| Formula | Symmetry | Case | Method | Remark | Result |
|---|---|---|---|---|---|
| B11 TiAg | P4/nmm | - | r2SCAN | - | critical temperature Tc (Coulomb pseudopotential μ* = 0.10) 0.00 K; critical temperature Tc (Coulomb pseudopotential μ* = 0.16) 0.00 K |
| BiTe2 | C2/m | - | r2SCAN+rVV10 and r2SCAN | - | frequency of the most intense IR-active phonon 50 cm^-1; intensity of the strongest IR band 353 km/mol; total infrared absorption intensity 835 km/mol; highest LO frequency of the IR-active modes 149 cm^-1 |
| Lu2MnS4 | Fd-3m | T/K = 600 | r2SCAN | - | cutoff frequency for 50% of the phonon heat transport in 100 nm grains 45 cm^-1; cutoff frequency for 90% of the phonon heat transport in 100 nm grains 96 cm^-1 |
| cubic dizirconium carbide | - | - | r2SCAN | - | upper limit of the phonon spectrum 609 cm^-1; average phonon frequency ⟨ω⟩ 304 cm^-1; Debye temperature θD from the average phonon frequency 584 K; widest phononic band gap 244 cm^-1; ZPE 56.6 meV per atom; specific heat at constant volume at 298 K 0.314 J/(g K) |
| Ba3Bi2O6 | I4/mmm | p-type conduction | HSE06 + spin-orbit coupling | - | Seebeck coefficient S at T = 600 K and doping concentration 1e+18 cm⁻³ 494 uV/K; Seebeck coefficient S at T = 600 K and doping concentration 1e+19 cm⁻³ 295 uV/K; Seebeck coefficient S at T = 600 K and doping concentration 1e+20 cm⁻³ 104 uV/K |
| Ca2HfZrN4 | P2/m | conduction electrons | r2SCAN + spin-orbit coupling | The undoped crystal's own electrons and holes change the coefficient by 10 μV/K or more up to 10¹⁸ per cm³ at 900 K, and the second set's often at heavier doping and lower temperature too. Those values hang on the gap, and on giving electrons and holes the same relaxation time. r2SCAN usually makes a gap too narrow. HSE06 gives these bands a gap of 1.37 eV | Seebeck coefficient S at room temperature and doping concentration 1e+18 cm⁻³ -467 uV/K; Seebeck coefficient S at room temperature and doping concentration 1e+19 cm⁻³ -275 uV/K; Seebeck coefficient S at room temperature and doping concentration 1e+20 cm⁻³ -109 uV/K; Seebeck coefficient S at room temperature and doping concentration 1e+21 cm⁻³ -28 uV/K |
| α-cadmium diphosphide | - | - | r2SCAN | - | phonon free energy Fph(50 K) 43 meV per atom; phonon free energy Fph(100 K) 39 meV per atom; phonon free energy Fph(200 K) 23 meV per atom; phonon free energy Fph(298 K) -3 meV per atom; phonon free energy Fph(600 K) -124 meV per atom; phonon free energy Fph(1000 K) -341 meV per atom |
| LaNbO4 | P2/c | electrons | r2SCAN + spin-orbit coupling | - | peak τ-scaled power factor σS²/τ at room temperature 10 ×10¹⁰ W/(m K² s); peak τ-scaled power factor σS²/τ at 600 K 20 ×10¹⁰ W/(m K² s); peak τ-scaled power factor σS²/τ at 900 K 25 ×10¹⁰ W/(m K² s) |
| FeCo2B | Pnma | at 300 K | r2SCAN | metallic, and in good metals electrons carry most of the heat; the lattice part leaves out scattering by electrons, so may be too high | lattice thermal conductivity κL of an individual 100 nm crystallite along the a axis 7.1 W/(m K); intragrain lattice thermal conductivity along b for a grain size of 100 nm 8.2 W/(m K); lattice contribution to the thermal conductivity along c within one grain of size 100 nm 6.2 W/(m K) |
| GaTaO4 | C2/m | at 300 K | r2SCAN | - | lattice thermal conductivity κL of an individual 100 nm crystallite along the a axis 3.4 W/(m K); intragrain lattice thermal conductivity along b for a grain size of 100 nm 5.8 W/(m K); lattice contribution to the thermal conductivity along c within one grain of size 100 nm 4.3 W/(m K) |
| Sr2Ca3Sb4 | P21/c | T/K = 300 | r2SCAN+rVV10 | - | a-axis phonon thermal conductivity κph 0.82 W/(m K); κph ∥ b 0.86 W/(m K); κL along c 0.85 W/(m K) |
| Ag2AlBS4 | I-4 | - | r2SCAN | - | hole Fröhlich coupling constant 0.91; Fröhlich coupling constant αe 0.46 |
| CuGa3P2Se2 | P-4m2 | electrons | r2SCAN + spin-orbit coupling | The undoped crystal's own electrons and holes change the coefficient by 10 μV/K or more up to 10¹⁸ per cm³ at 900 K, and the second set's often at heavier doping and lower temperature too. Those values hang on the gap, and on giving electrons and holes the same relaxation time. r2SCAN usually makes a gap too narrow. HSE06 gives these bands a gap of 1.53 eV | Seebeck coefficient S at T = 900 K and doping concentration 1e+18 cm⁻³ -488 uV/K; Seebeck coefficient S at T = 900 K and doping concentration 1e+19 cm⁻³ -349 uV/K; Seebeck coefficient S at T = 900 K and doping concentration 1e+20 cm⁻³ -192 uV/K; Seebeck coefficient S at T = 900 K and doping concentration 1e+21 cm⁻³ -107 uV/K |
| Ca2RhF8 | C2/m | - | HSE06 | - | ε∞ 2.45; n 1.56; birefringence Δn 0.074; sub-gap reflectivity R 0.048; αe 11.5 Å³ per formula unit |
| SmCuP2 | I4/mmm | - | HSE06 | - | intrinsic S at room temperature (DOS scattering model) -6 uV/K; intrinsic S at T = 600 K (DOS scattering model) -16 uV/K; intrinsic S at T = 900 K (DOS scattering model) -25 uV/K |
| Gd3MnAlS7 | P63 | at 300 K | r2SCAN | - | third-order force as a percentage of the second-order force for classical thermal displacements 17; Γ_4ph as a percentage of Γ_total for heat-carrying phonons 5; percentage of lattice thermal conductivity from wave-like tunnelling 12 |
| Al2SbAs | I-42d | - | r2SCAN+rVV10 and r2SCAN | signs depend on the cell's orientation | d14 1.5 pC/N; d36 1.6 pC/N |
| Ag2GeTeO6 | R3 | - | r2SCAN | - | mean on-site force constant Φii of Ag 49 N/m; mean on-site force constant Φii of Ge 403 N/m; mean on-site force constant Φii of Te 710 N/m; mean on-site force constant Φii of O 233 N/m |
| antifluorite lithium telluride | - | p-type conduction | HSE06 + spin-orbit coupling | - | Seebeck coefficient S at room temperature and doping concentration 1e+18 cm⁻³ 509 uV/K; Seebeck coefficient S at room temperature and doping concentration 1e+19 cm⁻³ 313 uV/K; Seebeck coefficient S at room temperature and doping concentration 1e+20 cm⁻³ 137 uV/K; Seebeck coefficient S at room temperature and doping concentration 1e+21 cm⁻³ 41 uV/K |
| nitratine (sodium nitrate) | - | - | r2SCAN | - | √⟨u_c²⟩ of Na at 298 K 0.145 Å; Na RMS displacement ⊥ c at 298 K 0.135 Å; √⟨u_c²⟩ of N at 298 K 0.135 Å; N RMS displacement ⊥ c at 298 K 0.125 Å; √⟨u_c²⟩ of O at 298 K 0.182 Å; O RMS displacement ⊥ c at 298 K 0.150 Å |
| SrZnSnF6 | P312 | - | r2SCAN | has imaginary modes; without LO-TO splitting | maximum zone-center phonon frequency (no LO-TO splitting) 412 cm^-1 |
| SrZrTeO6 | P-31c | electrons | HSE06 + spin-orbit coupling | - | Seebeck coefficient S at room temperature and doping concentration 1e+18 cm⁻³ -489 uV/K; Seebeck coefficient S at room temperature and doping concentration 1e+19 cm⁻³ -296 uV/K; Seebeck coefficient S at room temperature and doping concentration 1e+20 cm⁻³ -136 uV/K; Seebeck coefficient S at room temperature and doping concentration 1e+21 cm⁻³ -37 uV/K |
| CuMn2(PO4)3 | P-1 | T/K = 300 | r2SCAN+U | - | cutoff frequency for 50% of the phonon heat transport in 100 nm grains 105 cm^-1; cutoff frequency for 90% of the phonon heat transport in 100 nm grains 364 cm^-1 |
| AgMg2InSe4 | I-42m | p-type conduction | r2SCAN + spin-orbit coupling | - | Seebeck coefficient S at T = 600 K and doping concentration 1e+18 cm⁻³ 715 uV/K; Seebeck coefficient S at T = 600 K and doping concentration 1e+19 cm⁻³ 517 uV/K; Seebeck coefficient S at T = 600 K and doping concentration 1e+20 cm⁻³ 324 uV/K; Seebeck coefficient S at T = 600 K and doping concentration 1e+21 cm⁻³ 156 uV/K |
| Sr5Zr3F22 | P21212 | - | r2SCAN | - | ε∞ 2.42; ε_ionic 7.94; n 1.56; birefringence Δn 0.035; sub-gap reflectivity R 0.047; αe 31.1 Å³ per formula unit |
| double perovskite Ba2MnWO6 | Fm-3m | - | r2SCAN+U | - | barium phonon band centre 103 cm^-1; manganese phonon band centre 190 cm^-1; tungsten phonon band centre 193 cm^-1; oxygen phonon band centre 391 cm^-1 |
| SrHg3 | P63/mmc | - | r2SCAN | - | energy below which phonons contribute half of the electrical resistivity at 77 K 4.0 meV |
| TiGeSi | C2/c | - | r2SCAN | - | upper limit of the phonon spectrum 380 cm^-1; average phonon frequency ⟨ω⟩ 230 cm^-1; Debye temperature θD from the average phonon frequency 441 K; widest phononic band gap 0 cm^-1; ZPE 42.7 meV per atom; specific heat at constant volume at 298 K 0.451 J/(g K) |
| Ti3Pt4Sb4 | I-42m | - | r2SCAN | - | ε∞ 17.8; ε_ionic 3.70; n 4.22; birefringence Δn 0.091; sub-gap reflectivity R 0.381; αe 47.6 Å³ per formula unit |
| In7Te10 | R32 | - | r2SCAN+rVV10 | - | mean on-site force constant Φii of In 112 N/m; mean on-site force constant Φii of Te 93 N/m |
| RbMgP | P4/nmm | - | r2SCAN+rVV10 | - | Rb RMS displacement per axis at 0 K 0.052 Å; Mg RMS displacement per axis at 0 K 0.057 Å; P RMS displacement per axis at 0 K 0.053 Å |
| TiPdSi | Pnma | - | r2SCAN + spin-orbit coupling | The undoped crystal's own electrons and holes change the coefficient by 10 μV/K or more up to 10²¹ per cm³ at 300 K, up to 10²¹ at 600 K and up to 10²¹ at 900 K, and the second set's often at heavier doping and lower temperature too. Those values hang on the overlap, and on giving electrons and holes the same relaxation time. HSE06 gives these bands no gap | undoped Seebeck coefficient at room temperature 36 uV/K; undoped Seebeck coefficient at 600 K 23 uV/K; undoped Seebeck coefficient at 900 K 12 uV/K |